Calculated properties

formula & symmetry & case & functional & remark & result \\
\hline
rutile stannic oxide & - & interstitial Br (Br$_\text{i}$) diffusion, path: the lowest for long-range travel along one line, charge +1 & DFT-r2SCAN & a rival form or path lies close; not checked against measurements & lowest eigenvalue of the saddle-point elastic dipole tensor relative to the orientation-averaged ground state (positive for lattice expansion) -15.8 eV; ΔP$_2$ (ΔP$_1$ ≤ ΔP$_2$ ≤ ΔP$_3$), principal values of the saddle-point elastic dipole minus the orientation-averaged ground-state dipole, positive = expansive -9.0 eV; maximum eigenvalue of the elastic dipole difference P$_{saddle}$ − ⟨P$_{gs}$⟩, with ⟨ ⟩ the average over orientations (positive = expansive) 16.2 eV \\
Al on Si's site with added H near the interface of SiO2 on Si(001) & - & 3.6 Å into the Si from interface 1 & DFT-r2SCAN & one site in one model; not checked against measurements & E$_b$ (positive if bound) vs. H_i at a depth of 7.1 Å in Si, at E$_F$ = E$_v$(Si) 1.18 eV; energy gained on trapping H from an interstitial site 7.1 Å deep in the Si with E$_F$ at Si midgap 1.18 eV; binding energy relative to interstitial H at a depth of 7.1 Å in the Si (positive if bound) with the Fermi level at the Si conduction band minimum 0.81 eV \\
polar Pca2₁ ZrO$_2$ containing Pr on 12.5% of cation sites together with compensating O-site vacancies on 3.12% of O sites & - & at zero stress, single quasirandom Zr$_{28}$Pr$_4$O$_{62}$ supercell without domain walls, tensor axes: 1 long axis, 3 along P (P = 0 in fluorite) & DFT-r2SCAN & not checked against measurements; the polar phase is strongly distorted & piezoelectric coefficient e$_{33}$ -0.18 C/m2; piezoelectric coefficient e$_{31}$ -0.35 C/m2; piezoelectric coefficient e$_{32}$ -0.67 C/m2; piezoelectric coefficient e$_{15}$ 0.13 C/m2; piezoelectric coefficient e$_{24}$ 0.80 C/m2 \\
gaseous ReOF2 & - & name: difluorooxorhenium & binary-encounter-Bethe (BEB) theory on G0W0 levels//ωB97X-D3(BJ) & not checked against measurements & Maxwellian-averaged ionization rate coefficient at an electron temperature of 2 eV 1.9e-16 m³/s; Maxwellian-averaged ionization rate coefficient at an electron temperature of 3 eV 1.5e-15 m³/s; Maxwellian-averaged ionization rate coefficient at an electron temperature of 5 eV 9.4e-15 m³/s; Maxwellian-averaged ionization rate coefficient at an electron temperature of 10 eV 5.1e-14 m³/s \\
amorphous ternary oxide containing gallium and zinc in a mole ratio of 1 to 5 & - & O atom (bonded to 1 Ga and 3 Zn; 3.12 Å from the defect) at an O vacancy holding one H (charge +1; as H on metal; the missing O was bonded to 1 Ga and 3 Zn; nearest metals Zn at 1.7 Å, Zn at 2.1 Å, Zn at 2.2 Å, Ga at 3.0 Å and Zn at 3.4 Å) & DFT-r2SCAN & such values missed their lab check; a learned potential made the glass; the sign means little, as η is near 1 & ¹⁷O quadrupole coupling C_Q (eQV_zz/h) 0.83 MHz; asymmetry parameter η of the electric field gradient tensor 0.98 \\
the reaction TiCpCl3* → TiCpCl2* + Cl* on Al-terminated Al3Ti(110) precovered with 2.9 CH3CH(CH2)CH3 per nm² & - & 1.4 nm² cell & harmonic transition-state theory on RPBE//rev-vdW-DF2 & the program warned about an electronic state; the layer rearranges into a higher form than its reference, and a lower one may exist; the search may have missed a lower arrangement of the layer; may be too fast, as any rise to the separated fragments isn't counted; the reactant is unbound in this method, so this means little & log10(k$_1$/s⁻¹), forward step, T = 200 °C -1.9; log10(k$_1$/s⁻¹), forward step, T = 300 °C 0.4; log10(k$_1$/s⁻¹), forward step, T = 400 °C 2.0 \\
niobium(IV) carbide (NbC) & Fm-3m & Sb in an interstitial position & optB86b-vdW on r2SCAN geometries & not checked against measurements; it pushes an atom of C off its site & heat of solution of Sb from bulk antimony 11.21 eV \\
aqueous-phase hydrolysis of the Si-C linkage by H$_3$O⁺ in the Si(CH$_3$)(OH)$_2$-CH$_3$ cluster representing a low-κ organosilicate dielectric & - & 3 additional explicit water molecules, 1 M etchant, dissociative pathway & PBE0-D3(BJ)/SMD//B3LYP-D4 & this method missed its lab check; probably too high, as the hydronium must stay beside the bond & free energy of the pre-reaction complex with respect to the isolated reactants at 25 °C 22.3 kJ mol⁻¹; Gibbs energy of the first transition state relative to the separated reactants (Si-C breaks and H transfer, 25 °C) 153.0 kJ/mol; relative Gibbs free energy of the intermediate at 25 °C (bond broken and not replaced, separated reactants = 0) 106.6 kJ mol⁻¹; G$_{rel}$ of the product complex (25 °C, reference: infinitely separated reactants) -50.1 kJ mol⁻¹ \\
boron carbide (B$_4$C) & Cm & Se dopant on a C site, 2a site, CN = 6 (B), d$_{avg}$ = 1.74 Å & r2SCAN with HSE06 band edges & a further charge may be stable & maximum stable charge state, q$_{max}$ 2 e; q$_{min}$ (lowest stable charge state) -2 e \\
ordered Ga$_{0.875}$Al$_{0.125}$As & F-43m & I dopant on an As site, ordered alloy, 16e site, first shell of 1 Al and 3 Ga atoms, mean neighbour distance 2.45 Å & DD-RSH-CAM & spin-orbit coupling matters here, and is left out & (2+/0) thermodynamic transition level above the valence band edge 1.44 eV; (2+/0) thermodynamic transition level below the conduction band edge 0.27 eV \\
the aqueous cleavage of the Si-N bond of Si(NH2)3-NH2 (a cluster model of silicon nitride) by OH⁻ & - & 1 further explicit water, etchant at 1 mol/L, associative path & LC-ωPBE-D3(BJ)/SMD//B3LYP-D4 & this method missed its lab check; with so few waters the separated reactants lie too high, so the etchant seems too reactive & Gibbs free energy of the first transition state (Si-O bond formation) relative to the separated reactants at 25 °C 70.2 kJ mol⁻¹; relative free energy ΔG of the adduct IM1 at 25 °C (separated reactants taken as zero) 39.4 kJ mol⁻¹; free energy of intermediate 2 (an adduct) with respect to the isolated reactants at 25 °C 26.1 kJ mol⁻¹; free energy of adduct intermediate IM3 with respect to the isolated reactants at 25 °C 25.1 kJ mol⁻¹; ΔG(separated reactants → Si-N cleavage TS3) at 25 °C 37.9 kJ mol⁻¹; G$_{rel}$ of the product complex (25 °C, reference: infinitely separated reactants) -26.4 kJ mol⁻¹ \\
rutile germanium oxide & - & Ga dopant on a Ge site next to a Ga dopant on a Ge site, lowest-energy configuration for each charge state & DD-r2SCAN & the supercell may bias an open shell's anisotropy; not checked against measurements & slope of the defect formation energy versus biaxial strain in the (001) plane (tensile positive) for charge state 0 -139 meV/%; formation energy change per unit tensile strain under [100] uniaxial stress, defect charge 0 -36 meV/% \\
dissociation of adsorbed CH$_3$CH$_2$OH into adsorbed CH$_2$CH$_2$OH and H on the Rh(111) surface precovered with 1.9 MeCp ligands per nm² & - & surface cell area 1.57 nm² & harmonic transition-state theory on RPBE//rev-vdW-DF2 & the reactant is unbound in this method, so this means little & log10(k$_1$/s⁻¹), forward step, T = 200 °C 2.1; log10(k$_1$/s⁻¹), forward step, T = 300 °C 3.9; log10(k$_1$/s⁻¹), forward step, T = 400 °C 5.1 \\
amorphous Ga2O3 & - & O atom (bonded to 3 Ga at 1.87 to 1.88 Å), defect-free, quenched sample 5 & LAK on r2SCAN geometries & such values missed their lab check; a learned potential made the glass & ¹⁷O quadrupole coupling C_Q (eQV_zz/h) 4.55 MHz \\
aqueous cleavage of the Si-O bond of Si(OH)2F-OH by F⁻ with NH4⁺ & - & 3 more waters included explicitly, 1 mol dm⁻³ etchant with its components already associated, proceeds associatively, not by the lowest path found & ωB97M-V/SMD//B3LYP-D4 & this method missed its lab check & Gibbs free energy of activation ΔG‡ at 25 °C for the greatest climb from the reactants or any previously reached minimum 50.3 kJ mol⁻¹ \\
complexation equilibrium [Zn(H$_2$O)$_6$]²⁺ + C$_7$H$_3$NO$_4$²⁻ ⇌ [Zn(C$_7$H$_3$NO$_4$)(H$_2$O)$_3$] + 3 H$_2$O in water & - & ligand, in any protonation state: dipicolinate & ωB97M-V/SMD//B3LYP-D4 with 12 explicit outer waters & this method missed its lab check; the method's mean absolute error on like measurements is 2.5 log units; a structure keeps a stray imaginary mode & common logarithm of the equilibrium binding constant at 25 °C 11.2; standard Gibbs free energy of reaction at 25 °C -64.1 kJ mol⁻¹ \\
Sn at the Σ3 (112)[1-10] symmetric tilt grain boundary (coherent twin) in bcc W & - & substituting for W, 8.13 solute atoms per nm² & PBEsol with spin–orbit coupling + Landauer transport & the same calculation in r2SCAN missed its lab check on pure metals' clean boundaries; may not be converged & excess specific resistance relative to the clean boundary 1.15 fΩ m²; specific resistance (resistance × area) 2.34 fΩ m²; average reflection probability R 64.7 %; G/A (Landauer) 0.2762 ×10¹⁵ S/m² \\
reaction Ru(acac)2(CO)2* → Ru(acac)(CO)2* + acac* on Al-terminated RuAl(100) precovered with 22.3 Ru per nm² & - & 1.61 nm² cell, acac: acetylacetonate & rev-vdW-DF2 & this method missed its lab check on clean surfaces' barriers; the program warned about an electronic state; the search may have missed a lower arrangement of the layer; DFT didn't follow the whole path & E$_a$ from the adsorbed reactant 0.50 eV; transition-state energy relative to the gas-phase reactant -4.67 eV \\
Ir(100) with subsurface interstitial F & - & F areal density 1.7 nm⁻², energetically preferred site between 2.15 and 4.3 Å deep & RPBE on rescaled rev-vdW-DF2 geometries & the same calculation in rev-vdW-DF2 missed its lab check on pure metals; the real surface reconstructs, unlike this one & formation energy of absorbed fluorine from HF(g) with ½ H$_2$(g) as byproduct (negative means exothermic) 6.83 eV; E$_{rel}$ with respect to F_ads 6.59 eV \\
beta-silicon nitride & - & Ge dopant on a Si site next to a Ge dopant on a Si site, charge -1, spin 1/2, about C1 symmetry, nucleus: Ge with 4 N at 1.81 to 1.83 Å, part of the defect, 3.2 Å from the atom with the most spin & r2SCAN on HSE06 geometries & this charge is never the stable one & germanium-73 quadrupole coupling constant (QCC) 19.4 MHz; atomic spin population (Voronoi partitioning) 0.002 electrons \\
SiCl$_3$F* → SiCl$_2$F* + Cl* elementary reaction on Si-terminated ZrSi$_2$ ((021) facet, axes c < a < b) & - & - & harmonic transition-state theory on r2SCAN+rVV10//rev-vdW-DF2 & the same calculation in rev-vdW-DF2 missed its lab check on barriers; DFT didn't follow the whole path & log10(k$_1$/s⁻¹), forward step, T = 200 °C 9.2; log10(k$_1$/s⁻¹), forward step, T = 300 °C 9.7; log10(k$_1$/s⁻¹), forward step, T = 400 °C 10.1; log10 of the backward rate constant in site⁻¹ s⁻¹ at 300 °C and unit coverages -4.6; log10 of the reactive sticking coefficient at 300 °C -3.6 \\
SrF$_2$ (111) surface & - & reaction Sr* + 2 F* + iPrOH(g) → Sr vacancy + SrF(OiPr)(g) + HF(g) at a top Sr atom (originally bonded to 7 F), 1.29 nm² surface cell & RPBE//r2SCAN+rVV10 & r2SCAN+rVV10 missed its lab check on which materials etch & net reaction energy per atom removed 5.78 eV \\
a-In–Ga–Zn–O with cation ratio In:Ga:Zn = 2:1:2 & - & Zn atom (neighbours O at 1.89, 2.04 and 2.08 Å; H at 1.64 Å; nearest metal In at 2.79 Å; 1.64 Å from the defect) at interstitial H (charge -1; as H on metal; nearest metals Zn at 1.6 Å, In at 2.1 Å, In at 2.6 Å, In at 3.0 Å and In at 3.4 Å) & DFT-r2SCAN & such values missed their lab check; a learned potential made the glass; usually not the lowest form at this charge & nuclear quadrupole coupling constant C_Q of ⁶⁷Zn -21.0 MHz; asymmetry parameter η of the electric field gradient tensor 0.50 \\
gas-phase dissociative electron attachment e⁻ + As(NH2)(NHtBu)2 → As(NH2)(NHtBu)⁻ + NHtBu & - & - & B2GP-PLYP-D3(BJ)//ωB97X-D3(BJ) & not checked against measurements & 0 K thermochemical limit for the reaction 2.07 eV \\
amorphous ternary oxide containing indium and gallium in a mole ratio of 1 to 2 & - & In atom (bonded to 6 O; 3.66 Å from the defect) at an O vacancy holding two H (charge 0; as two H on metals; the missing O was bonded to 2 In and 1 Ga; nearest metals Ga at 1.9 Å, Ga at 2.7 Å, In at 2.9 Å, Ga at 3.2 Å and In at 3.3 Å) & DFT-r2SCAN & not checked against measurements; a learned potential made the glass; with the core hole its sign may differ & initial-state In 1s binding energy relative to the average for indium in the defect-free film -0.74 eV; In 1s BE shift (initial state only, same atom, defective minus pristine) -0.25 eV \\
a-Al$_2$O$_3$ (7.2 OH/nm²) & - & C atom (bonded to 2 H and 2 C) of intact adsorbed (3-aminopropyl)triethoxysilane, surface coverage 0.45 nm⁻² & HSE06 ΔSCF on r2SCAN+rVV10 geometries & its lab check passed, but had no case like this; one small patch, and a learned potential made the glass; the surface is metastable, as it has a lower form & binding energy E$_b$ of the carbon 1s level with respect to the vacuum level of the surface without adsorbates (calibrated to one measured line) 290.31 eV \\
cubic yttrium(III) oxide & Ia-3 & Hf dopant on an Y site next to a Hf dopant on an Y site, charge -1, spin 1/2, on the Y site with 6 O at a mean 2.28 Å and the Y site with 6 O at a mean 2.28 Å, about C1 symmetry, nucleus: Y with 6 O at 2.28 to 2.36 Å, 3.84 Å from the atom with the most spin & DFT-HSE06 & hardly checked against measurements for such a metal; the orbital term is left out, and may be large; the isotropic part lacks core polarization & ⁸⁹Y isotropic hyperfine coupling constant -28.3 MHz; axial component b of the ⁸⁹Y hyperfine tensor (where A∥ = a + 2b) -1.64 MHz \\
Si(111) surface with each topmost Si atom bonded to one H atom & - & etch step (*Si)3Si(CH3) + HCl(g) → (*Si)2SiCl(CH3) + *SiH (HCl breaking the Si-Si back bond), 1.15 nm² surface cell & rev-vdW-DF2//r2SCAN+rVV10 & r2SCAN+rVV10 missed its lab check on barriers; a lower path may exist & E$_{act}$ (adsorbed reactants → TS) 1.68 eV; energy of the transition state with respect to the infinitely separated reactants 1.52 eV; reverse barrier 1.28 eV; overall forward barrier (maximum energy rise between any two states in reaction order) 1.68 eV \\
ferroelectric LN & R3c & Sr dopant on a Nb site & DD-RSH-CAM & - & d$_{min}$(Sr–O), q = +3 2.39 Å; off-center displacement of Sr (charge state +3) 0.15 Å; d$_{min}$(Sr–O), q = +1 2.31 Å; off-center displacement of Sr (charge state +1) 0.24 Å; d$_{min}$(Sr–O), q = -1 2.28 Å; off-center displacement of Sr (charge state -1) 0.23 Å \\
α-cristobalite SiO2(101) with 4.9 single silanols per nm² & - & Sb atom (in C4H9O2Sb; bonded to 2 O, and to O of the surface) of the adsorbed product of the step O-Sb(OEt)2* + H → O-Sb(OEt)(OCHMe)* + H2 (earlier: Sb(OEt)3 binds at O-H and loses OEt as EtOH), coverage 0.61 per nm² & HSE06 ΔSCF on r2SCAN+rVV10 geometries & not checked against measurements; the product may have lower forms; less sure, as electrons probably drifted into a level that the hole pulls down & core-level Sb 3d5/2 binding-energy shift (relative to Sb bonded to 3 O in gaseous Sb(OEt)3) 0.22 eV \\
gaseous Cu(nacnac)(PF3) & - & name: (N,N'-dimethyl-2,4-pentanediiminato)(trifluorophosphine)copper & ωB97M-V//ωB97X-D3(BJ) & - & N 2p character of the orbital vacated on vertical ionization 46 %; C 2p character of the orbital vacated on vertical ionization 44 %; H 1s character of the orbital vacated on vertical ionization 6 %; root-mean-square (RMS) radius of the orbital from which the electron is removed in vertical ionization 2.0 Å \\
amorphous ternary oxide containing gallium and zinc in a mole ratio of 5 to 1 & - & O atom (bonded to 3 Ga; 3.04 Å from the defect) at an O vacancy (charge 0; the missing O was bonded to 3 Ga; nearest metals Ga at 1.5 Å, Ga at 1.8 Å, Ga at 2.4 Å, Zn at 3.2 Å and Ga at 3.5 Å) & DFT-r2SCAN & not checked against measurements; a learned potential made the glass; with the core hole its sign may differ & initial-state O 1s binding energy relative to the average for oxygen in the defect-free film 0.17 eV; O 1s BE shift (initial state only, same atom, defective minus pristine) -0.35 eV \\